Computed values

Calculations on Ag2Sb2Se3S3 (Cm) with BLYP (remark: doubtful: it includes the strain energy of another functional's geometry) yield an E_form of 0.03 eV/atom. With TM, we obtain for IrBa2O6 (Fm-3m) an E_form of -1.69 eV/atom.